We ran r²SCAN on BiTi4N2S in P-6m2 and found that its V_zz(Bi) is -54.4 ×10²¹ V/m², its quadrupole asymmetry parameter for bismuth is 0.00, its absolute value of eQV_zz/h at the bismuth nucleus is 555 MHz, its frequency of the uppermost Bi NQR line is 92.5 MHz, its V_zz(N) is -0.26 ×10²¹ V/m² and its quadrupole asymmetry parameter for nitrogen is 0.00.
When tetragonal BaIn6Sn in P4/mmm is calculated with r²SCAN, the Ba 5d PDOS at E_F (states/eV/Ba atom) is 0.31, the In 5s PDOS at E_F (states/eV/In atom) is 0.087, the In 5p PDOS at E_F (states/eV/In atom) is 0.30, the Sn 5s PDOS at E_F (states/eV/Sn atom) is 0.067 and the Sn 5p PDOS at E_F (states/eV/Sn atom) is 0.32.
We ran r²SCAN+rVV10 on orthorhombic BaCdPSbYb in Cmc21 and found that its abs. cross section per particle volume (small sphere in water, 400–700 nm) is 7.0 μm²/μm³ and its abs. cross section per particle volume (small sphere in water, 700–1350 nm) is 2.4 μm²/μm³.
We ran r²SCAN shifted to the HSE06 gap on barite-type calcium sulfate and found that its direct absorption onset at α = 1 μm⁻¹ is 8.33 eV, its theoretical onset energy in excess of the band gap E_g is 0.19 eV, its direct absorption onset at α = 10 μm⁻¹ is 8.73 eV, its α_direct at λ = 589 nm is 0.00 per μm and its theoretical maximum power conversion efficiency of a 0.5 μm thick solar cell from direct absorption is 0.0 %.
We ran r²SCAN+U+rVV10 on monoclinic Cl6CsFeSb in C2 and found that its V/N is 33.0 Å^3/atom.
We ran r²SCAN+rVV10 on C2H9GaN2 in Cc and found that its stiffness coefficient c46 is 0.3 GPa.
We ran r²SCAN+rVV10 on hexagonal Rb3S2Te in P-62m and found that its theoretical band-gap energy is 0.77 eV.
We ran r²SCAN on tetragonal C2LaMn2 in I4/mmm and found that its average QTAIM charge of La is 1.46 e, its average QTAIM charge of Mn is 0.78 e and its average QTAIM charge of C is -1.52 e.
We ran r²SCAN+rVV10 on rhombohedral Ce3Rb4Te8U in R-3m and found that its abs(m_spin) on Ce (SOC) is 1.06 μ_B, its abs(m_spin) on U (SOC) is 2.59 μ_B and its net spin magnetisation including spin-orbit coupling is 5.85 μB per formula unit.
We ran r²SCAN on tetragonal La2PdRh3Sn4 in P-4m2 and found that its width of the photon-energy range with hyperbolic dispersion is 0.00 eV and its ⟨ε_2^inter⟩ (800–2500 nm) is 34.
We ran r²SCAN+rVV10 shifted to the HSE06 gap on Cd3AsI2Cl in Pm and found that its long-wavelength refractive index is 2.34, its high-frequency dielectric constant ε_∞ is 5.46, its real refractive index (589 nm) is 2.59, its long-wavelength Δn is 0.100, its optical birefringence at 589 nm is 0.189 and its direct absorption onset at α = 1 μm⁻¹ is 1.85 eV.
We ran r²SCAN on orthorhombic CuPdTi4 in Cmmm and found that its width of the photon-energy range with hyperbolic dispersion is 0.00 eV and its ⟨ε_2^inter⟩ (800–2500 nm) is 38.
We ran r²SCAN+U on tetragonal Ca3Mg2O12V3 in I41/acd and found that its magnetization M is 0.05 μB/atom.
When rhombohedral Ga2RuSr in R-3m is calculated with r²SCAN, the average QTAIM atomic volume of Sr is 20.4 Å3, the average QTAIM atomic volume of Ru is 26.7 Å3 and the average QTAIM atomic volume of Ga is 20.3 Å3.
When cubic AgCaLaZn in F-43m is calculated with r²SCAN, the Ca 3d PDOS at E_F (states/eV/Ca atom) is 0.36, the La 5d PDOS at E_F (states/eV/La atom) is 1.16, the La 4f PDOS at E_F (states/eV/La atom) is 0.12, the Ag 4d PDOS at E_F (states/eV/Ag atom) is 0.053 and the Zn 3d PDOS at E_F (states/eV/Zn atom) is 0.007.
When tetragonal LiMgPS4 in I-4 is calculated with r²SCAN, the conduction-band density-of-states effective mass is 0.93 m_e, the 300 K effective density of conduction-band states N_C is 2.3e+19 cm^-3, the energy separation between the two lowest conduction bands is 1.26 eV, the hole effective mass is 1.9 m_e, the density of states effective mass of holes is 3.1 m_e and the VB effective density of states at 300 K is 1.4e+20 cm^-3.
When ScHfInGa in P4mm is calculated with r²SCAN, the on-site magnetic moment m_Sc is 0.36 μ_B and the on-site magnetic moment m_Hf is 0.04 μ_B.
We ran r²SCAN on TaCoNiPt in Pmmm and found that its Ta 5d PDOS at E_F (states/eV/Ta atom) is 0.26, its Co 3d PDOS at E_F (states/eV/Co atom) is 0.17, its Ni 3d PDOS at E_F (states/eV/Ni atom) is 0.11 and its Pt 5d PDOS at E_F (states/eV/Pt atom) is 0.073.
When tetragonal F7GeRb3 in P4/mbm is calculated with r²SCAN, the energy separation between the two highest valence bands is 0.00 eV.
When Hf2TiAuN in P4/mmm is calculated with r²SCAN, the Drude plasma energy ħΩ_p is 3.06 eV, the √⟨v_F²⟩ is 3.81 ×10⁵ m/s, the ρ_0 × λ is 23.1 ×10⁻¹⁶ Ω m², the lowest Drude plasma frequency is 3.03 eV, the ω_p,max is 3.11 eV and the product of resistivity and electron mean free path along the most favourable axis is 19.5 ×10⁻¹⁶ Ω m².
When monoclinic CuO8TmW2 in P2/c is calculated with r²SCAN, the stiffness coefficient c46 is 13.1 GPa.
We ran r²SCAN+U+rVV10 shifted to the HSE06 gap on Co4(C2O4)(PO4)2·2H2O in P21/c and found that its long-wavelength refractive index is 1.72, its high-frequency dielectric constant ε_∞ is 2.94, its real refractive index (589 nm) is 1.74, its long-wavelength Δn is 0.086, its optical birefringence at 589 nm is 0.093 and its Abbe no. is 46.
When the Mössbauer signal from 121Sb nuclei in trigonal GeSb4Se4 in P-3m1 is calculated with r²SCAN+rVV10, the average isomer shift relative to InSb is -4.91 mm/s.
We ran r²SCAN+SOC on monoclinic I6SnSr2 in C2/m and found that its valence-band spin-splitting energy is 0.00 meV, its valence-band linear Rashba/Dresselhaus spin-splitting coefficient is 0.00 eV Å, its conduction-band spin splitting Δ_c is 0.00 meV and its linear spin-splitting coefficient of the conduction band is 0.00 eV Å.
We ran r²SCAN on CoIr6Zn in C2/m and found that its Co 3d PDOS at E_F (states/eV/Co atom) is 1.02, its Ir 5d PDOS at E_F (states/eV/Ir atom) is 0.62 and its Zn 3d PDOS at E_F (states/eV/Zn atom) is 0.019.
When tetragonal InZnZr6 in P4/mmm is calculated with r²SCAN, the formation enthalpy is -0.21 eV per atom.
When monoclinic Cl10H30N10ReRu2 in C2/m is calculated with r²SCAN+rVV10, the pressure coefficient of the band gap dE_g/dP is -3.9 meV/GPa, the theoretical volumetric deformation potential of the energy gap is 0.08 eV, the theoretical change in the smallest direct energy gap per unit volumetric strain is 0.06 eV, the logarithmic volume derivative of the magnetic moment is 0.07 and the bulk modulus of elasticity is 20.0 GPa.
We ran r²SCAN on hexagonal NSi3Zr5 in P63/mcm and found that its average QTAIM charge of Zr is 1.44 e, its average QTAIM charge of Si is -1.80 e and its average QTAIM charge of N is -1.81 e.
When tetragonal AlMnPd5 in P4/mmm is calculated with r²SCAN, the absolute value of eQV_zz/h at the aluminum nucleus is 1.58 MHz and the frequency of the uppermost Al NQR line is 0.475 MHz.
We ran r²SCAN on La3Si6N11 in P4bm and found that its hole eff. mass (ab plane) is 2.0 m_e and its hole mass parallel to the c-axis is 1.2 m_e.
We ran HSE on monoclinic CoNbTe2 in P21/c and found that its theoretical band-gap energy is 0.08 eV.
When Nb5VPt2 in P-4m2 is calculated with r²SCAN, the theoretical E_g (with SOC) is 0.00 eV.